hybrid DFT (HSE06) predicts that O on C's site with added H near the interface of SiO2 on the polar faces of 4H-SiC (4.2 Å into the 4H-SiC from interface 1, the Si face, (0001), of 4H-SiC against SiO2) (remark: one site in one model) has a net spin moment (charge state +1) of 0.00 μB.

hybrid DFT (HSE06) gives a V_O–H pair near the orthorhombic Hf0.5Zr0.5O2(100)/amorphous SiO2 heterointerface (d_int = 5.7 Å (in a-SiO2, from interface #1)) (remark: one site in one model) a net spin moment (charge state -1) of 0.00 μB, a length of the H atom's shortest bond, to Si (charge state -1) of 1.465 Å and an intrinsic atomic orbital (IAO) charge of the H atom (charge state -1) of -0.16 e.